Simulation summary

nitrogen on the oxygen site near the interface of SiO2 on polar-face Al0.25Ga0.75N, 5.5 Å into the amorphous SiO2 from interface 2, the N face, (000-1), of Al0.25Ga0.75N against SiO2, at a site bonded to 2 Si
functional: HSE06 hybrid DFT
remark: one site in one model; its depth differs with its charge; this method missed its lab check
transition level above valence band of Al0.25Ga0.75N (0/-1): 2.73 eV
transition level below conduction band of Al0.25Ga0.75N (0/-1): 0.99 eV
transition level above valence band of amorphous SiO2 (0/-1): 3.56 eV
transition level below conduction band of amorphous SiO2 (0/-1): 3.91 eV